Simulation summary

HSE gives an In vacancy near the interface of pseudomorphic In0.5Ga0.5As on InP(001) (3.7 Å into the InP from interface 1, at a site bonded to 4 P) (remark: one site in one model; a metastable level; this method missed its lab check) an ε(-2/-3) − E_VBM, In0.5Ga0.5As of 0.48 eV, a distance below the In0.5Ga0.5As CBM of the Fermi level at which charge states -2 and -3 have equal formation energy of 0.03 eV, an ε(-2/-3) − E_VBM, InP of 0.95 eV and a distance below the InP CBM of the Fermi level at which charge states -2 and -3 have equal formation energy of 0.38 eV.

rev-vdW-DF2 predicts that Ru(cymene)(tmm) adsorbed on Ru(0001) precovered with 7.5 NH per nm² (1.59 nm² cell, cymene: p-cymene, tmm: trimethylenemethane) (remark: this method missed its lab check on clean surfaces; the layer has a lower arrangement that the search missed; it binds differently on the clean surface) has a ΔΔE_ads vs. clean surface (positive = weaker binding) of 0.83 eV.

r²SCAN-D4/SMD//B3LYP-D4 gives HF2⁻-mediated Si–Ge bond scission in the SiGe model cluster Si(OH)2F-GeH3 in water (3 further explicit waters, etchant at 1 mol/L, associative path) (remark: this method missed its lab check; ωB97M-V's barriers for Ge and SiGe are far above those from measured etch rates) a ΔG‡ at 25 °C (maximum rise in G from the reactants or any prior minimum) of 35.3 kJ mol⁻¹ and a log10 of the Eyring rate constant per bond (s⁻¹) at 25 °C and 1 M etchant of 6.6.

r²SCAN predicts that an In atom (bonded to 5 O; 3.74 Å from the defect) (the lower in coupling of 2 such) at an O vacancy holding two H (charge 0; as two H on metals; the missing O was bonded to 2 In and 1 Ga; nearest metals Ga at 1.9 Å, In at 2.0 Å, In at 2.1 Å, In at 3.4 Å and In at 3.8 Å) in non-crystalline In-Ga oxide of metal composition In:Ga = 2:1 (remark: such values missed their lab check, which had only other elements; a learned potential made the glass; the structure isn't a minimum in HSE06; includes a lasting rearrangement of the glass) has a ¹¹⁵In NMR quadrupolar coupling parameter C_Q of -363 MHz and an EFG asymmetry parameter η of 0.60.